DFT results

crystal  space group  case  functional  remark  result
wurtzite AlN co-doped with Mg (12.5% of cation sites) and Sn (12.5% of cation sites)  -  0 GPa, Al₃₆Mg₆Sn₆N₄₈ quasirandom supercell, single configuration  PBEsol  -  longitudinal sound speed along c at open circuit 9.16 km/s
near-interface Si dangling-bond defect (two Ge neighbors, one Si neighbor) in HfO₂/SiO₂/strained Si₀.₇₅Ge₀.₂₅(001) (lattice-matched in plane to Si)  -  0.6 Å into the Si0.75Ge0.25 from interface 4, the lower (001) face of Si0.75Ge0.25 against SiO2, total charge 0, reaction: Si-H + H′2 → Si-H′ + HH′  HSE06  one path at one site in one model; more than one step, with one saddle converged; this method missed its lab check  energy of the transition state relative to the neutral passivated site alone and H2 in the gas 3.19 eV
polar orthorhombic (Pca21) HfO2 with Gd on 6.25% of the cation sites and Nb on 6.25% of the cation sites  -  stress-free, one quasi-random Hf28Gd2Nb2O64 cell, uniform polarization reversal through the tetragonal structure  r2SCAN+rVV10  4f levels left out  volume per cation site (at the transition state) 33.55 Å³; computed band gap (at the transition state) 3.66 eV
initially bare anatase TiO2(101), after replacing 5.2 O per nm² by 2 Br each  -  1.16 nm² cell  HSE06//r2SCAN+rVV10  a rebuilt layer, which a real surface needn't reach  highest occupied level of the slab's upper half (relative to vacuum) -7.98 eV; lowest unoccupied level of the slab's upper half (relative to vacuum) -5.74 eV
the reaction Ir(EtCp)(chd)* + O* → Ir(EtCp)* + cyclo[CH(O)CHCH2CH2CHCH]* on Ir(111)  -  chd: 1,3-cyclohexadiene  r2SCAN+rVV10//rev-vdW-DF2  this method puts whole depositions too far uphill  reaction energy (each species adsorbed separately) -2.78 eV
α-Al₂O₃  R-3c  Cu_Al defect, charge -1, spin 1/2, about C1 symmetry, nucleus: Cu with 6 O at 1.92 to 2.16 Å, part of the defect and with the most spin  DD-PBE0 on HSE06 geometries  transition-metal guests' couplings missed their lab check; the orbital term is left out, and may be large  axial ⁶³Cu hyperfine coupling b (A∥ = a + 2b) 316 MHz
the second transition state in the aqueous cleavage of the Ga-O bond of Ga(OH)2(H2O)-OGa(OH)2(H2O) (a cluster model of Ga2O3) by NH3  -  3 further explicit waters, etchant at 1 mol/L, a path on which the metal first binds the new group; at this point: Ga-O breaks  ωB97M-V/SMD//B3LYP-D4  -  Ga-O Wiberg bond order (bond to the leaving group) 0.10; intrinsic atomic orbital charge on the central Ga 1.35 e; intrinsic atomic orbital charge on the leaving O -0.89 e
Zn impurity at the Σ5 (310)[001] symmetric tilt grain boundary in face-centered cubic Cu  -  most favorable segregation site, 1 solute per 0.81 nm²  r2SCAN  -  shortest Zn-Cu distance from the solute 2.58 Å; Bader charge of the Zn solute 0.35 e; Voronoi volume of the Zn solute 14.4 Å³